| Crystal | Symmetry | Case | Theory | Remark | Result |
|---|---|---|---|---|---|
| pre-reactive complex of the abstraction Al(C<sub>2</sub>H<sub>5</sub>)<sub>3</sub> + H → Al(C<sub>2</sub>H<sub>4</sub>)(C<sub>2</sub>H<sub>5</sub>)<sub>2</sub> + H<sub>2</sub> in the gas phase | - | doublet state | ωB97X-D3(BJ) | - | C–H distance (bond broken in the reaction) 1.10 angstrom; C–H Mayer BO (bond cleaved in the reaction) 0.96; hydrogen–hydrogen distance for the bond formed by the reaction 2.83 angstrom; MBO(H–H) for the bond made in the reaction 0.00 |
| non-crystalline In–Ga–Zn oxide with [In]:[Ga]:[Zn] = 2:3:1 | - | O atom (bonded to 2 In and 1 Ga; 2.86 Å from the defect) at an O vacancy (charge 0; the missing O was bonded to 3 In; nearest metals In at 1.8 Å, In at 2.0 Å, In at 2.5 Å, Zn at 3.4 Å and Ga at 3.5 Å) | r²SCAN | not checked against measurements; a learned potential made the glass; with the core hole its sign may differ | ΔE<sub>B</sub>(O 1s, initial state) with respect to the pristine-film O average -0.01 eV; O 1s binding energy shift in the initial-state approximation, relative to the same atom without the defect 0.15 eV |
| an O vacancy with added H near the interface of SiO2 on the polar faces of GaN | - | 5.8 Å into the amorphous SiO2 from interface 1, the Ga face, (0001), of GaN against SiO2 | HSE | one site in one model | net spin moment, q = 0 1 μB; shortest bond length of the H atom, to Si, charge state 0 1.464 angstrom; q<sub>IAO</sub>(H), charge state 0 -0.18 e; Hirshfeld spin moment of the Si atom carrying the most spin, charge state 0 0.67 μB |
| transfer of one hydrogen atom from CH<sub>3</sub>CH(CH<sub>3</sub>)OH* to the surface, leaving CH<sub>3</sub>CH(CH<sub>3</sub>)O*, on Mo(110) initially covered with 2.3 Cp rings/nm² | - | supercell area of 1.75 nm² | rev-vdW-DF2 | this method missed its lab check on clean surfaces' barriers; any barrier to entering the layer is left out | apparent activation barrier, referenced to the gas-phase reactant -0.58 eV |
| interfacial Ti at coincident Ir(111)/w-AlN(000-1) (N-terminated) | - | area per solute 0.77 nm², supercell with 4:3 surface cells, rotation angle 30°, in-plane strains in AlN of 1% and 1% | r²SCAN | not checked against measurements; an idealized interface, with no sites tried inside the AlN; the fracture surfaces are metastable | free-surface segregation energy of a substitutional solute in iridium, segregated to the Ir fracture surface (negative if bound) -1.91 eV |
| the gas-phase dissociative ionization e⁻ + Pt(OH)(hfac) → Pt(OH) + hfac⁺ (rearranged) + 2 e⁻ | - | hfac: hexafluoroacetylacetonato | B2GP-PLYP-D3(BJ)//ωB97X-D3(BJ) | not checked against measurements | thermochemical threshold at 0 K 13.71 eV |
| orthorhombic Sb<sub>2</sub>Se<sub>3</sub> | Pnma | tellurium incorporated on the selenium sublattice, 4c Wyckoff site, 3 Sb neighbors, mean distance 2.87 Å | HSE | a charge may not be stable; a further charge may be stable | q<sub>max</sub> (stable charge states) 2 e; lowest stable charge state 0.00 e |
| uncovered (111) face of copper | - | band of the bend of NH bonded to C and two Cu (the 2nd highest in wavenumber of 4 such; one mode per cell) at the reacting site after the step aniline → NHPh* + H* (aniline dissociates at a bond to H), 0.9 nm² surface cell | rev-vdW-DF2 | not checked against measurements; the product may have lower forms | out-of-plane IR intensity per cell 5.8 km/mol |